With EAM (force field), we obtain for Fe2PtPd2Ni3 [Pmm2, #25] a bulk modulus B of 165 GPa. Calculations on LuYO3 [P3m1, #156] (+2% biaxial strain parallel to (0001), zero out-of-plane strain) with GGA-PBEsol yield a mean nearest-neighbor separation of 2.253 Å and a minimum first-shell distance around Lu of 2.168 Å.